interstitial H near the pseudomorphic In0.5Ga0.5P/GaAs(001) interface, 0.4 Å deep on the GaAs side of interface 1, q = +1 bonds to 1 P, q = -1 bonds to 1 Ga | HSE06 (remark: one site in one model; a metastable level; this method missed its lab check) | thermodynamic charge transition level ε(+1/0) referenced to the GaAs valence band maximum 1.19 eV | (+1/0) charge transition level below the CBM of GaAs 0.06 eV | thermodynamic charge transition level ε(+1/0) referenced to the In0.5Ga0.5P valence band maximum 1.55 eV | (+1/0) charge transition level below the CBM of In0.5Ga0.5P 0.21 eV
As at the Ga site near the GaAs(110) interface with HfO2 on top, GaAs side of interface 2, 7.1 Å in, lower GaAs (110) face against HfO2, 4 As first neighbours | TASK (remark: one site in one model; the same calculation in HSE06 missed its lab check) | thermodynamic charge transition level ε(+2/+1) referenced to the GaAs valence band maximum 0.31 eV | thermodynamic charge transition level ε(+1/0) referenced to the GaAs valence band maximum 0.73 eV | thermodynamic charge transition level ε(0/-2) referenced to the GaAs valence band maximum 1.46 eV
interstitial H near the interface of Al2O3 on As-terminated GaAs(001), 3.5 Å into the amorphous Al2O3 from interface 2, the lower As-terminated (001) face of GaAs against Al2O3, bonded to 1 O at charge +1, bonded to 1 Al at charge -1 | TASK (remark: one site in one model; one charge is only metastable; the same calculation in HSE06 missed its lab check) | thermodynamic charge transition level ε(+1/-1) referenced to the GaAs valence band maximum -0.54 eV
interstitial H near the interface of pseudomorphic Al0.25Ga0.75As on GaAs(001), 2.8 Å into the Al0.25Ga0.75As from interface 1, bonded to 1 As + 1 Ga at charge +1, bonded to 1 Al at charge -1 | TASK (remark: one site in one model; a metastable level in HSE06; the same calculation in HSE06 missed its lab check) | thermodynamic charge transition level ε(0/-1) referenced to the GaAs valence band maximum 0.05 eV